Within transition-state theory on r²SCAN+rVV10, the reaction [C4H9S]* + MoO2(acac)2 → acac* + [C4H9S]MoO2(acac) (MoO2(acac)2 = bis(acetylacetonato)dioxomolybdenum) at a full inhibitor layer of butanethiol (bound by BuSH → C4H9S* + ½ H2; 5.9 per nm²) on clean Mo(110) (10 Pa gas pressure, 1.54 nm² cell) (remark: not checked against measurements; a structure isn't fully relaxed; from a constrained structure, not a true saddle; its electronic state is in doubt; the final products' energy is unknown; with estimated vibrations) is found to have a log10 of the net rate per site in s⁻¹ at 150 °C, ignoring competing reactions of -72.7, a log10 of the net rate per site in s⁻¹ at 250 °C, ignoring competing reactions of -59.8 and a log10 of the net rate per site in s⁻¹ at 350 °C, ignoring competing reactions of -51.1.
The reaction C5H4N* + H2O → pyridine + OH* at a full inhibitor layer of pyridine (bound by pyridine → C5H4N* + ½ H2; 4.7 per nm²) on clean Cu(111) (10 Pa gas pressure, 1.48 nm² cell) was studied in transition-state theory on optB88-vdW//r²SCAN+rVV10 (remark: r2SCAN+rVV10 missed its lab check on layers' densities and losses; a higher saddle may lie on the way), where its log10 of the net rate per site in s⁻¹ at 150 °C, ignoring competing reactions equals -6.8, its log10 of the net rate per site in s⁻¹ at 250 °C, ignoring competing reactions equals -5.3, its log10 of the net rate per site in s⁻¹ at 350 °C, ignoring competing reactions equals -4.3 and its log10 of the net rate per site in s⁻¹ at 450 °C, ignoring competing reactions equals -3.6.
The reaction MoO2Cl2 → MoO2Cl* + Cl* at a full inhibitor layer of aniline (bound by aniline → C6H6N* + ½ H2; 1.9 per nm²) on bare Ru(0001) (1.57 nm² cell, gas at 10 Pa) was studied in transition-state theory on r²SCAN+rVV10 (remark: not checked against measurements; an upper limit; with estimated vibrations), where its log10 of the net rate per site in s⁻¹ at 250 °C, ignoring competing reactions equals 4.2, its log10 of the net rate per site in s⁻¹ at 400 °C, ignoring competing reactions equals 4.2 and its log10 of the net rate per site in s⁻¹ at 550 °C, ignoring competing reactions equals 4.1.
Within transition-state theory on HSE06-D3(BJ)//r²SCAN+rVV10, the reaction Ru(cymene)(chd·H)* + H2 → Ru(chd·H)(H2)* + cymene (with further changes of bonds) on methylated amorphous SiO2 (a model of SiOCH), with 2.8 Si-CH3 and 1.4 OH per nm², carrying the product of O-H* + Ru(cymene)(chd) → O-Ru(cymene)(chd·H)* (1.45 nm² cell, gas at 10 Pa) (remark: not checked against measurements; a lower path may exist; one patch of a glass that a learned potential made; other bonds change too; the slab may have a lower form; with estimated vibrations) is found to have a log10 of the net rate per site in s⁻¹ at 150 °C, ignoring competing reactions of -12.9, a log10 of the net rate per site in s⁻¹ at 250 °C, ignoring competing reactions of -9.7, a log10 of the net rate per site in s⁻¹ at 350 °C, ignoring competing reactions of -7.6 and a log10 of the net rate per site in s⁻¹ at 450 °C, ignoring competing reactions of -6.0.
The reaction O-H* + HfCl4 → O-HfCl3* + HCl at a full inhibitor layer of ethanol (bound by EtOH + OH* → C2H5O* + H2O; 5.4 per nm²), less one molecule per cell, on amorphous Al2O3 with 7.2 OH per nm² (1.11 nm² cell, gas at 10 Pa) was studied in transition-state theory on rev-vdW-DF2//r²SCAN+rVV10 (remark: not checked against measurements; one patch of a glass that a learned potential made; the slab has a lower form; with estimated vibrations), where its log10 of the net rate per site in s⁻¹ at 150 °C, ignoring competing reactions equals 1.5, its log10 of the net rate per site in s⁻¹ at 250 °C, ignoring competing reactions equals 2.2 and its log10 of the net rate per site in s⁻¹ at 350 °C, ignoring competing reactions equals 1.8.
The reaction N-H* + HfCpCl3 → N-Hf(C5H5)Cl2* + HCl (HfCpCl3 = trichloro(cyclopentadienyl)hafnium) at a full inhibitor layer of acetylacetone (enol) (bound by Hacac + NH2* → C5H7O2* + NH3; 3.4 per nm²), less one molecule per cell, on amorphous Si3N4 with 4.3 NH2 and 4.3 NH per nm² (1.16 nm² cell, gas at 10 Pa) was studied in transition-state theory on optB88-vdW//r²SCAN+rVV10 (remark: not checked against measurements; from a constrained structure, not a true saddle; its edge-sharing tetrahedra may be unusually reactive; one patch of a glass that a learned potential made; the separated products may be too high; the slab has a lower form; with estimated vibrations), where its log10 of the net rate per site in s⁻¹ at 150 °C, ignoring competing reactions equals -16.8, its log10 of the net rate per site in s⁻¹ at 250 °C, ignoring competing reactions equals -14.3 and its log10 of the net rate per site in s⁻¹ at 350 °C, ignoring competing reactions equals -12.6.
The reaction O-H* + Ru(EtCp)2 → O-Ru(EtCp)* + EtCpH (Ru(EtCp)2 = bis(ethylcyclopentadienyl)ruthenium) at a full inhibitor layer of ethanol (bound by EtOH + OH* → C2H5O* + H2O; 5.9 per nm²), less one molecule per cell, on a-HfO₂ with an OH site density of 6.7 sites/nm² (10 Pa gas pressure, 1.19 nm² cell) was studied in transition-state theory on ωB97M-V//r²SCAN+rVV10 (remark: not checked against measurements; an unconfirmed saddle; one patch of a glass that a learned potential made; with estimated vibrations), where its log10 of the net rate per site in s⁻¹ at 150 °C, ignoring competing reactions equals -27.6, its log10 of the net rate per site in s⁻¹ at 250 °C, ignoring competing reactions equals -21.7 and its log10 of the net rate per site in s⁻¹ at 350 °C, ignoring competing reactions equals -17.9.
Within transition-state theory on r²SCAN+rVV10, the reaction Ru(PhEt)(Et-chd·H)* + H2 → RuH(PhEt)(Et-chd·H)* + H* (with that H on an atom that held the fragment) on Cu2O(100) with 5.6 bridging OH per nm² (a model of copper's native oxide), carrying the product of O-H* + Ru(PhEt)(Et-chd) → O-Ru(PhEt)(Et-chd·H)* (10 Pa gas pressure, 1.43 nm² cell) (remark: not checked against measurements; a by-product's leaving isn't counted; a lower path may exist; a product has no bond to the surface, and might desorb; other bonds change too; with estimated vibrations) is found to have a log10 of the net rate per site in s⁻¹ at 150 °C, ignoring competing reactions of -10.6, a log10 of the net rate per site in s⁻¹ at 250 °C, ignoring competing reactions of -7.9, a log10 of the net rate per site in s⁻¹ at 350 °C, ignoring competing reactions of -5.9 and a log10 of the net rate per site in s⁻¹ at 450 °C, ignoring competing reactions of -4.8.
Within transition-state theory on r²SCAN+rVV10, the reaction [C4H9N]H* + HfCp(NMe2)3 → [C4H9N]Hf(C5H5)(NMe2)2* + HNMe2 (HfCp(NMe2)3 = (cyclopentadienyl)tris(dimethylamido)hafnium) at a full inhibitor layer of butylamine (bound by BuNH2 → C4H10N* + ½ H2; 6.1 per nm²) on clean W(110) (10 Pa gas pressure, 1.48 nm² cell) (remark: not checked against measurements; from a constrained structure, not a true saddle; the final products' energy is unknown; with estimated vibrations) is found to have a log10 of the net rate per site in s⁻¹ at 150 °C, ignoring competing reactions of -145.4, a log10 of the net rate per site in s⁻¹ at 250 °C, ignoring competing reactions of -119.0 and a log10 of the net rate per site in s⁻¹ at 350 °C, ignoring competing reactions of -101.0.
Within transition-state theory on HSE06-D3(BJ)//r²SCAN+rVV10, the reaction PCl3 → PCl2* + Cl* on Ge(100)-(2×1), with one H on each dimer atom (1.28 nm² cell, gas at 10 Pa) (remark: r2SCAN+rVV10 missed its lab check on sticking probabilities; a lower path may exist; a structure isn't fully relaxed; other bonds change too; the product can fall back, so it assumes a further step that takes 1 s; the saddle may be that of another motion; with estimated vibrations) is found to have a log10 of the net rate per site in s⁻¹ at 150 °C, ignoring competing reactions of -22.7, a log10 of the net rate per site in s⁻¹ at 250 °C, ignoring competing reactions of -18.2, a log10 of the net rate per site in s⁻¹ at 350 °C, ignoring competing reactions of -15.2 and a log10 of the net rate per site in s⁻¹ at 450 °C, ignoring competing reactions of -13.1.
Within transition-state theory on HSE06-D3(BJ)//r²SCAN+rVV10, the reaction PH2(tBu) → PH2* + tBu* (PH2(tBu) = (tert-butyl)phosphine) on bare Si0.5Ge0.5(100), with buckled dimers (p(2×2)) (1.22 nm² cell, gas at 10 Pa) (remark: r2SCAN+rVV10 missed its lab check on sticking probabilities; a by-product's leaving isn't counted; a lower path may exist; one random arrangement of the alloy; with estimated vibrations) is found to have a log10 of the net rate per site in s⁻¹ at 150 °C, ignoring competing reactions of -21.5, a log10 of the net rate per site in s⁻¹ at 250 °C, ignoring competing reactions of -15.0, a log10 of the net rate per site in s⁻¹ at 350 °C, ignoring competing reactions of -10.5 and a log10 of the net rate per site in s⁻¹ at 450 °C, ignoring competing reactions of -7.6.
Within transition-state theory on rev-vdW-DF2//r²SCAN+rVV10, the reaction O-H* + MoCl5 → O-MoCl4* + HCl at a full inhibitor layer of butanethiol (bound by BuSH + OH* → C4H9S* + H2O; 2.7 per nm²), less one molecule per cell, on amorphous TiO2 with 4.1 OH per nm² (1.46 nm² cell, gas at 10 Pa) (remark: not checked against measurements; from a constrained structure, not a true saddle; one patch of a glass that a learned potential made; other bonds change too; the separated products may be too high; the true top may be higher; with estimated vibrations) is found to have a log10 of the net rate per site in s⁻¹ at 250 °C, ignoring competing reactions of -0.8, a log10 of the net rate per site in s⁻¹ at 400 °C, ignoring competing reactions of -0.5 and a log10 of the net rate per site in s⁻¹ at 550 °C, ignoring competing reactions of -0.6.
Within transition-state theory on r²SCAN+rVV10, the reaction O-H* + MoCl5 → O-MoCl4* + HCl at a full inhibitor layer of (dimethylamino)trimethylsilane (bound by SiMe3(NMe2) + H* → SiC3H9* + C2H7N; 3.0 per nm²) on hydroxylated monoclinic ZrO2(-111), with 4.5 bridging OH per nm² (1.33 nm² cell, gas at 10 Pa) (remark: not checked against measurements; a surface atom is drawn up, over an unknown barrier; from a constrained structure, not a true saddle; other bonds change too; with estimated vibrations) is found to have a log10 of the net rate per site in s⁻¹ at 250 °C, ignoring competing reactions of -19.8, a log10 of the net rate per site in s⁻¹ at 400 °C, ignoring competing reactions of -15.5 and a log10 of the net rate per site in s⁻¹ at 550 °C, ignoring competing reactions of -12.7.
The reaction Hf(NMe2)4 → HfC8H24N4(H2)* (in which the surface's O-H bond parts, with what it took from the surface in brackets; Hf(NMe2)4 = tetrakis(dimethylamido)hafnium) on model native oxide of W: a-WO₃, 4.1 OH nm⁻² (10 Pa gas pressure, 1.46 nm² cell) was studied in transition-state theory on rev-vdW-DF2//r²SCAN+rVV10 (remark: this method missed its lab check on sticking probabilities; no saddle was found; one patch of a glass that a learned potential made; the product can fall back, so it assumes a further step that takes 1 s), where its log10 of the net rate per site in s⁻¹ at 150 °C, ignoring competing reactions equals 4.1, its log10 of the net rate per site in s⁻¹ at 250 °C, ignoring competing reactions equals 4.1, its log10 of the net rate per site in s⁻¹ at 350 °C, ignoring competing reactions equals 3.7 and its log10 of the net rate per site in s⁻¹ at 450 °C, ignoring competing reactions equals 0.8.
The reaction [C6H5N]H* + Ru(EtCp)2 → [C6H5N]Ru(EtCp)* + EtCpH (Ru(EtCp)2 = bis(ethylcyclopentadienyl)ruthenium) at a full inhibitor layer of aniline (bound by aniline + OH* → C6H6N* + H2O; 3.6 per nm²) on wurtzite CoO(0001) with 5.7 bridging OH per nm² (a model of native cobalt oxide) (10 Pa gas pressure, 1.40 nm² cell) was studied in transition-state theory on optB88-vdW//r²SCAN+rVV10 (remark: not checked against measurements; from a constrained structure, not a true saddle; the final products' energy is unknown; this method nearly closes the oxide's gap; with estimated vibrations), where its log10 of the net rate per site in s⁻¹ at 150 °C, ignoring competing reactions equals -54.3, its log10 of the net rate per site in s⁻¹ at 250 °C, ignoring competing reactions equals -44.1 and its log10 of the net rate per site in s⁻¹ at 350 °C, ignoring competing reactions equals -37.2.
The reaction HfCp(NMe2)3 → Hf(NMe2)3* + C5H5* (HfCp(NMe2)3 = (cyclopentadienyl)tris(dimethylamido)hafnium) on clean Co(0001) (10 Pa gas pressure, 0.84 nm² cell) was studied in transition-state theory on r²SCAN+rVV10 (remark: this method missed its lab check on sticking probabilities; crowded by its periodic images; from a constrained structure, not a true saddle; with estimated vibrations), where its log10 of the net rate per site in s⁻¹ at 150 °C, ignoring competing reactions equals 4.1, its log10 of the net rate per site in s⁻¹ at 250 °C, ignoring competing reactions equals 4.1, its log10 of the net rate per site in s⁻¹ at 350 °C, ignoring competing reactions equals 4.0 and its log10 of the net rate per site in s⁻¹ at 450 °C, ignoring competing reactions equals 3.6.